First-principles data

With WC, we obtain for a (110)-oriented SnCaSr surface [F$\bar{4}$3m] (film 8.2 angstroms in thickness) (remark: doubtful: the gap is so narrow that the bands may be crossed or inverted) a calculated lowest direct band-gap energy E$_{dir}$ of 0.229 eV. Calculations on boron at the carbon position (next to 6 Hf) in Ta$_{4}$Hf$_{2}$C$_{5}$ [C2/m] (sublattice concentration 1/15) with hybrid DFT (HSE06) yield a DOS within ~0.4 eV of E$_{F}$ of 0.246 states/eV per atom. Calculations on Mg2Zn5Te7 [Imm2] with DFT (r2SCAN) yield a calculated largest eigenvalue gap in the neighborhood of the Fermi level of 2.043 eV and a calculated energy gap between occupied and unoccupied states of 2.043 eV. Calculations on Sc$_{3}$Si$_{5}$ [P31m] with DFT (r2SCAN) yield a DOS within ~0.4 eV of E$_{F}$ of 0.346 states/eV per atom. Calculations on a neutral gallium-site vacancy (site 2 of 3) in Ga$_{3}$InAsSb$_{3}$ [Pmm2] (relative to the pure elements, supercell of 32 atoms) with DFT (PBEsol) yield a formation energy E$_{f}$ of 1.79 eV. With DFT (r2SCAN), we obtain for niobium at the tantalum position in a sheet of tantalum(IV) selenide (sublattice concentration 1/12) a length of lattice vector a of 3.471 Å and a change in the in-plane area per atom of 0.185 %. With DFT (PBEsol), we obtain for a neutral Cr vacancy in Ca3CrN3 [Cmcm] (28-atom cell) a DOS within ~0.4 eV of E$_{F}$ of 0.234 states/eV per atom, a net spin magnetic moment per cell of 0.000 μB and a max. atomic spin moment m$_{s}$ of 0.000 μB. Calculations on Hf3Nb6Al5Hg [Pmc21] (far pair) with HSEsol (remark: doubtful: it includes the strain energy of another functional's geometry) yield a defect–defect interaction energy (negative if attractive) of -0.032 eV. With DFT (r2SCAN), we obtain for a (010)-oriented double perovskite NiMnSc$_{2}$O$_{6}$ surface (film 10.7 angstroms in thickness) (remark: not the ground state) an EA of 4.59 eV. Calculations on SbAsAg2Se4 [P2/m] with DFT (r2SCAN) yield a V/N of 22.7 Å³/atom. With hybrid DFT (HSE06), we obtain for the (100) surface of LiAgSO4 [I-4] (7.6 Å film) a calculated electronic band gap of 4.70 eV. With DFT (LDA), we obtain for tin at the zinc position in AlZn$_{2}$Ca$_{5}$ [Fmmm] (sublattice concentration 1/8) (remark: doubtful: it includes the strain energy of another functional's geometry) a substitutional energy of -1.08 eV.